First-principles data

According to r²SCAN+rVV10, the etch step (*Si)2(*SiH)Si(OH) + HF(g) + HF(g) → (*Si)2(*SiH)SiF + HF(g) + H2O(g) (HF replacing OH, with a second HF as the proton's relay) on one-OH-one-H-per-dimer Si(100)-(2×1) with all OH on the same side of the row (1.18 nm² cell) (remark: the saddle covers only a later part of the step) has a zero-point correction to the activation barrier (from the adsorbed state) of 0.02 eV and a zero-point correction to the transition-state energy (relative to the separated reactants) of 0.20 eV.